Simulation summary

wurtzite AlN alloyed with In at 33.3% of the cation sites, (0001) film at -1% biaxial strain, one quasi-random Al32In16N48 cell, single domain / r²SCAN+rVV10 (remark: this method missed its lab check) / effective piezoelectric coefficient d33,f of a clamped film along the film normal 3.23 pm/V
Mg-Ti co-doped wurtzite Al0.67Sc0.33N with 8.33% Mg and 8.33% Ti on the cation sites, stress-free, one quasi-random Al24Sc16Ti4Mg4N48 cell, single domain / r²SCAN+rVV10 (remark: this method missed its lab check; functionals disagree widely) / clamped-film piezoelectric coefficient d33,f along c 22.84 pm/V
o-Hf0.5Zr0.5O2 (Pca2₁, polar), (101) film at -2% biaxial strain, one quasi-random Hf16Zr16O64 cell, single domain, axis 1 the long one and 3 along the polarization as counted from fluorite / DFT (LDA) (remark: not checked against measurements) / effective piezoelectric coefficient d33,f of a clamped film along the film normal -4.72 pm/V
polar orthorhombic (Pca21) HfO2 with Al on 12.5% of the cation sites, Ti on 6.25% of the cation sites and compensating vacancies on 3.12% of the O sites, stress-free, one quasi-random Hf26Al4Ti2O62 cell, single domain, axis 1 the long one and 3 along the polarization as counted from fluorite / DFT (PBEsol) (remark: not checked against measurements; the polar phase is strongly distorted) / clamped-film piezoelectric coefficient d33,f along c -6.96 pm/V
HfO2 (Pca2₁) doped with Si at 6.25% of the cation sublattice, (001) film at -1% biaxial strain, one quasi-random Hf30Si2O64 cell, single domain, axis 1 the long one and 3 along the polarization as counted from fluorite / DFT (LDA) (remark: not checked against measurements) / effective piezoelectric coefficient d33,f of a clamped film along the film normal -3.86 pm/V
polar orthorhombic (Pca21) ZrO2 with uncompensated vacancies on 3.12% of the O sites, (001) film at -2% biaxial strain, Zr32O62 cell, single domain, axis 1 the long one and 3 along the polarization as counted from fluorite / DFT (LDA) (remark: not checked against measurements) / effective piezoelectric coefficient d33,f of a clamped film along the film normal -4.49 pm/V
polar orthorhombic (Pca21) Hf0.5Zr0.5O2 with Gd on 12.5% of the cation sites and compensating vacancies on 3.12% of the O sites, (001) film at -2% biaxial strain, one quasi-random Hf14Zr14Gd4O62 cell, single domain, axis 1 the long one and 3 along the polarization as counted from fluorite / DFT (PBEsol) (remark: not checked against measurements) / effective piezoelectric coefficient d33,f of a clamped film along the film normal -0.89 pm/V
wurtzite AlN alloyed with Sc at 16.7% of the cation sites, (0001) film at -1% biaxial strain, one quasi-random Al40Sc8N48 cell, single domain / r²SCAN+rVV10 (remark: not checked against measurements) / effective piezoelectric coefficient d33,f of a clamped film along the film normal 5.48 pm/V
wurtzite AlN alloyed with La at 33.3% of the cation sites, (0001) film at +2% biaxial strain, one quasi-random Al32La16N48 cell, single domain / DFT (PBEsol) (remark: the same calculation in r2SCAN+rVV10 missed its lab check) / effective piezoelectric coefficient d33,f of a clamped film along the film normal 7.11 pm/V
wurtzite ZnO alloyed with Be at 25% of the cation sites, (0001) film at +3% biaxial strain, one quasi-random Zn36Be12O48 cell, single domain / DFT (LDA) (remark: the same calculation in r2SCAN+rVV10 missed its lab check) / effective piezoelectric coefficient d33,f of a clamped film along the film normal 8.04 pm/V
Mg-doped polar orthorhombic Hf0.5Zr0.5O2 (Pca2₁) with Mg on 3.12% of cation sites and charge-compensating vacancies on 1.56% of O sites, (111) film at -3% biaxial strain, one quasi-random Zr16Hf15MgO63 cell, single domain, axis 1 the long one and 3 along the polarization as counted from fluorite / DFT (r2SCAN) (remark: not checked against measurements) / effective piezoelectric coefficient d33,f of a clamped film along the film normal -4.85 pm/V
wurtzite Al0.75Sc0.25N doped with O (6.25% of anion sites), charge-compensated by cation vacancies (2.08% of cation sites), (0001) film at +3% biaxial strain, one quasi-random Al35Sc12N45O3 cell, single domain / DFT (PBEsol) (remark: the same calculation in r2SCAN+rVV10 missed its lab check) / effective piezoelectric coefficient d33,f of a clamped film along the film normal 21.12 pm/V
Ba-doped polar orthorhombic Hf0.5Zr0.5O2 (Pca2₁) with Ba on 3.12% of cation sites and charge-compensating vacancies on 1.56% of O sites, (111) film at +3% biaxial strain, one quasi-random Zr16Hf15BaO63 cell, single domain, axis 1 the long one and 3 along the polarization as counted from fluorite / DFT (PBEsol) (remark: not checked against measurements; functionals disagree widely) / effective piezoelectric coefficient d33,f of a clamped film along the film normal -0.53 pm/V
cation-codoped polar orthorhombic Hf0.5Zr0.5O2 containing Al (12.5% of cation sites) and Nb (12.5% of cation sites), stress-free, one quasi-random Hf12Zr12Al4Nb4O64 cell, single domain, axis 1 the long one and 3 along the polarization as counted from fluorite / DFT (LDA) (remark: not checked against measurements; functionals disagree widely) / clamped-film piezoelectric coefficient d33,f along c -4.25 pm/V
polar orthorhombic (Pca21) HfO2 with La on 12.5% of the cation sites, Ti on 6.25% of the cation sites and compensating vacancies on 3.12% of the O sites, stress-free, one quasi-random Hf26La4Ti2O62 cell, single domain, axis 1 the long one and 3 along the polarization as counted from fluorite / DFT (PBEsol) (remark: not checked against measurements; the polar phase is strongly distorted; functionals disagree widely) / clamped-film piezoelectric coefficient d33,f along c -4.85 pm/V
lanthanum- and gadolinium-doped Pca2_1 ZrO2 with the two dopants on 6.25% and 6.25% of the cation sites respectively and 3.12% of the O sites vacant for charge compensation, stress-free, one quasi-random Zr28La2Gd2O62 cell, single domain, axis 1 the long one and 3 along the polarization as counted from fluorite / DFT (r2SCAN) (remark: not checked against measurements; the polar phase is strongly distorted; functionals disagree widely) / clamped-film piezoelectric coefficient d33,f along c 0.20 pm/V